crystal	case	theory	remark	result
bare TiN(100)	N atom (in C2H6N; bonded to 2 C, and to Ti of the surface) of the adsorbed product of the step SiMe3(NMe2) → SiMe3* + NMe2*, coverage 0.86 per nm²	r2SCAN ΔSCF on r2SCAN+rVV10 geometries	its lab check passed, but had no case like this; the product may have lower forms; the hole is probably overscreened in this small cell	N 1s BE (vs. E<sub>F</sub>, one-point calibration to experiment) 397.98 eV; ΔBE(N 1s) vs. the substrate peak 0.76 eV; final-state (screening) contribution to the N 1s binding energy shift from the substrate line 1.06 eV
Mo-terminated A15 Mo3Al(001) / 7 atomic planes of Ta-terminated rock-salt TaN(111) / Mo-terminated A15 Mo3Al(001) junction	bottom/middle/top, surface cell ratio 5:15:5, ε<sub>max</sub> = 2.1%, in-plane rotation of close-packed rows between adjacent crystals 13° (lower interface), 13° (upper interface)	r2SCAN	an idealized interface; a lower structure may exist	interplanar spacing across the interface between TaN and the upper Mo<sub>3</sub>Al 1.84 Å; shortest interfacial N-Mo distance, TaN to top Mo<sub>3</sub>Al 3.34 Å; shortest interfacial Ta-Al distance, TaN to top Mo<sub>3</sub>Al 2.74 Å; shortest interfacial Ta-Mo distance, TaN to top Mo<sub>3</sub>Al 2.40 Å